Simulation summary

non-crystalline SiO2 with 1 mol of OH per 6 mol of Si (simulation cell Si36O75H6), one CH4 molecule, most stable site in a single supercell, center 3.34 Å from the nearest unperturbed host atom, shortest guest–host distance d(H–H) = 2.57 Å / rev-vdW-DF2 on r²SCAN+rVV10 geometries (remark: not checked against measurements; the glass is a bond-switching model) / solution energy (from the free gas, negative if bound) -0.34 eV
GaMe3 adsorbed on amorphous HfO2 with 6.7 F per nm², adsorbed as the whole molecule, 0.84 per square nanometre / r²SCAN+rVV10 (remark: one small patch, and a learned potential made the glass; the surface is metastable, as it has a lower form) / net Bader charge on the adsorbate 0.02 e / vacuum level shift on adsorption -0.16 eV
gas-phase oxidative addition IrCp(CO) + SiH4 → IrH(SiH3)Cp(CO) / ωB97X-D3(BJ) / transition-state entropy at 298 K and 1 bar (relative to the separated reactants, triplet path) -129.9 J/(mol K) / zero-point contribution to the transition-state enthalpy (relative to the separated reactants, triplet path) -4.3 kJ/mol
amorphous SiO2 with 4.1 OH/nm², bis(cyclopentadienyl)dihydridomolybdenum adsorbed on a full inhibitor layer of bis(dimethylamino)dimethylsilane (bound by SiMe2(NMe2)2 + H* → SiC4H12N* + C2H7N; 2.1 per nm²), less one molecule per cell,, 1.45 nm² supercell / transition-state theory on rev-vdW-DF2//r²SCAN+rVV10 (remark: not checked against measurements; one patch of a glass that a learned potential made; the reference layer relaxed to a lower form; the slab has a lower form; with estimated vibrations) / Arrhenius activation energy of molecular desorption (250 °C) 0.57 eV / log10 of the rate constant of molecular desorption in s⁻¹ (150 °C) 10.2 / log10 of the rate constant of molecular desorption in s⁻¹ (250 °C) 11.6 / log10 of the rate constant of molecular desorption in s⁻¹ (350 °C) 12.4
Ru(CH3C(O)CC(CH3)O)(ads) on RuAl(100) with outermost Al layer / RPBE//rev-vdW-DF2 (remark: the same calculation in rev-vdW-DF2 missed its lab check) / formation energy (against Ru(s), CH4(g), H2O(g) and H2(g)) 6.49 eV
bare W(110) versus amorphous Si3N4 with 4.3 NH2 and 4.3 NH per nm², initial uptake of tetrakis(dimethylamido)hafnium after the inhibitor butanal (100 Pa; a full layer wherever it stays), precursor at 10 Pa / transition-state theory on optB88-vdW//r²SCAN+rVV10 (no better than guessing on published processes) (remark: r2SCAN+rVV10 missed its lab check on sticking probabilities; first steps on ideal surfaces, not a film's selectivity; one patch of a glass that a learned potential made; the slab has a lower form; this approach missed its lab check on selectivity; uptake on W(110) may be too high) / log10 of the uptake rate on W(110) over that on Si3N4 (150 °C) -15.8 / log10 of the uptake rate on W(110) over that on Si3N4 (250 °C) -13.1 / log10 of the uptake rate on W(110) over that on Si3N4 (350 °C) -11.0
amorphous Al2O3 with 7.2 OH per nm², reaction [C6H6N]* + GaMe3 → Me* + [C6H6N]GaMe2 (GaMe3 = trimethylgallium) at a full inhibitor layer of aniline (bound by aniline + OH* → C6H6N* + H2O; 4.5 per nm²), less one molecule per cell,, 1.11 nm² cell / rev-vdW-DF2//r²SCAN+rVV10 (remark: not checked against measurements; one patch of a glass that a learned potential made; the slab has a lower form) / reaction energy (from the separated reactants to the adsorbed products) 0.42 eV / reaction energy (from the separated reactants to the separated products) 0.58 eV
amorphous ternary oxide containing gallium and zinc in a mole ratio of 1 to 1, Ga atom (neighbours O at 1.79, 1.86, 1.89 and 1.90 Å; nearest metal Ga at 2.96 Å; 5.03 Å from the defect) at an O vacancy (charge +1; the missing O was bonded to 1 Ga and 2 Zn; nearest metals Zn at 1.6 Å, Zn at 2.0 Å, Ga at 2.8 Å, Ga at 3.2 Å and Ga at 3.4 Å) / LAK on r²SCAN geometries (remark: a learned potential made the glass; this form is never the stable one in HSE06) / net s spin on the atom (in its PAW sphere) 0.002 electrons / net p spin on the atom (in its PAW sphere) 0.002 electrons / net d spin on the atom (in its PAW sphere) 0.000 electrons
CH2 adsorbed on the Ir(211) surface / optB88-vdW//rev-vdW-DF2 (remark: the same calculation in rev-vdW-DF2 missed its lab check) / formation energy (against CH4(g) and H2(g)) 0.10 eV
F on O's site in amorphous InGaZnO4 of low density (4.75 g/cm³), at an O site originally bonded to Ga at 1.88 Å, Zn at 2.01 Å, In at 2.26 Å, In at 2.45 Å / DFT-HSE06 (remark: a learned potential made the glass; not checked against measurements; one site in one model) / transition level below conduction band (+1/-1) -0.04 eV
H-covered Ge(100) at 3.1 H atoms/nm², starting from the clean p(2×2) buckled-dimer surface, 1.28 nm² surface cell / r²SCAN+rVV10 (remark: from a provisional projection) / mean H-Ge ICOHP (added H bonded to 1 Ge) -6.03 eV / mean H-Ge bond order ICOBI (added H bonded to 1 Ge) 0.93
the aqueous cleavage of the Si-Si bond of SiH3-SiH3 (a cluster model of silicon) by HF with H3O⁺, 3 further explicit waters, etchant at 1 mol/L, its parts already together, direct path with no adduct / PBE0-D3(BJ)/SMD//B3LYP-D4 (remark: this method missed its lab check; the change with temperature is unreliable) / log10 of the Eyring rate per bond in s⁻¹ (80 °C, 1 mol/L of preassociated etchant) -8.5
amorphous In-Ga-Zn oxide (In:Ga:Zn = 2:1:2), O atom (bonded to 2 Ga and 1 Zn at 1.87 to 2.05 Å), defect-free, quenched sample 2 / DFT-r2SCAN (remark: such values missed their lab check; a learned potential made the glass) / quadrupole coupling C_Q of ¹⁷O 4.40 MHz / field-gradient asymmetry η 0.28
a free-standing (010) film of 6 cation layers cut from monoclinic (P21/c) ZrO2, with 1 × (3 O replaced by 2 N) on each face per 27 Å² cell / r²SCAN+rVV10 (remark: not checked against measurements) / surface energy (mean of both faces, relative to the crystal and free NH3 and H2O at 0 K) 5.3 J/m² / energy relative to the bulk monoclinic (P21/c) phase and free NH3 and H2O at 0 K 1473.5 meV per cation / energy change from the bare film (per 3 O replaced by 2 N, taking up NH3 and giving off H2O, negative if favorable) 6.162 eV / magnitude of the difference between its faces' vacuum levels 0.00 eV / change in ionisation energy from the bare film (from the bulk band edge, mean of both faces) 0.00 eV
single CO molecule on suspended graphene with a one-ring hexavacancy whose 6 edge carbons are substituted by oxygen, at the transition state for permeation / r²SCAN+rVV10 / O-C bond length in the molecule 1.133 Å / widening of the opening (mean in-plane move of the nearest atoms away from the guest) 0.01 Å / largest displacement of an atom of the sheet 0.01 Å / deformation energy of the sheet 0.00 eV / net spin moment 0.00 μB
transition structure for the gas-phase addition of Al(CH3)3 to the OSiH2OSiH2OSiH2 ring to form Al(OSiH2OSiH2OSiH2CH3)(CH3)2, singlet path; second reactant: a molecular model of a siloxane ring of three Si; surface modeled: silica / ωB97X-D3(BJ) / magnitude of the imaginary frequency 174 cm-1 / Al-Si distance (additional bond between the two reactants) 2.83 Å / Al-Si Mayer bond order (additional bond between the two reactants) 0.12 / total Hirshfeld charge on the first reactant's atoms 0.08 e
α-germanium telluride (space group R3m), cobalt on the germanium site, chemical potentials referenced to the elemental phases / DFT-HSE06 (remark: a hybrid suits this metal reservoir poorly; not checked against measurements) / formation energy with Fermi level in mid gap -0.47 eV / most stable charge with Fermi level in mid gap -1 e / formation energy with Fermi level at valence band top (charge 0) -0.30 eV / formation energy with Fermi level at valence band top (charge -1) -0.10 eV
intermetallic LuNi (space group Pnma), structure optimized with r2SCAN, axes chosen so that a > c > b / DFT-r2SCAN / mean Fermi velocity 4.70 ×10⁵ m/s
aqueous-phase [Sn(SO4)(H2O)3], distorted seesaw, singlet, ligand bound by 1 sulfuryl O; ligand, in any protonation state: sulfate / ωB97M-V/SMD//B3LYP-D4 with no outer waters / intrinsic atomic orbital charge on Sn 1.22 e / intrinsic atomic orbital charge on the SO4 ligand -1.52 e / mean intrinsic atomic orbital charge per water ligand 0.10 e / intrinsic atomic orbital charge on the most positive H 0.432 e
zinc oxide (ZnO), arsenic on the zinc site, 1E20 defects/cc, defect charge +1, free-carrier scattering off / HSE06 (partly with r²SCAN force constants) + T-matrix and Boltzmann transport (remark: the same calculation in r2SCAN missed its lab check on dopants that give free carriers; the defect's scattering is probably a little low) / mean phonon-defect scattering rate from the force-constant change alone (1.5 THz) 25 ns⁻¹ / mean phonon-defect scattering rate from the force-constant change alone (2 THz) 110 ns⁻¹ / mean phonon-defect scattering rate from the force-constant change alone (3 THz) 72 ns⁻¹ / mean phonon-defect scattering rate from the force-constant change alone (4 THz) 77 ns⁻¹
F adatom on the Si-terminated (111) surface of CoSi2 / detailed balance with unit sticking on optB88-vdW//rev-vdW-DF2 (remark: the same calculation in rev-vdW-DF2 missed its lab check on binding energies) / log10 of the desorption rate constant in s⁻¹ (200 °C) -37.8 / log10 of the desorption rate constant in s⁻¹ (300 °C) -28.7 / log10 of the desorption rate constant in s⁻¹ (400 °C) -22.3
Ru(acac)(CO)/Ru(10-15), acac: acetylacetonate / rev-vdW-DF2 / Ru-C bond length within the adsorbate 1.99 Å
amorphous ternary oxide containing indium and zinc in a mole ratio of 1 to 3, Zn atom (bonded to 4 O; 2.46 Å from the defect) at interstitial H (charge -1; as H on metal; nearest metals Zn at 1.6 Å, Zn at 1.8 Å, Zn at 1.8 Å, Zn at 2.5 Å and Zn at 3.3 Å) / LAK on r²SCAN geometries (remark: such values missed their lab check; a learned potential made the glass; usually not the lowest form at this charge) / quadrupole coupling C_Q of ⁶⁷Zn -12.3 MHz
gaseous Ru(OAc)⁻, quintet, anion of: (acetato)ruthenium / ωB97X-D3(BJ) / shortest Ru-O distance (center to ligand) 2.444 Å / longest Ru-O distance (center to ligand) 2.451 Å / O-Ru-O angle 54 degrees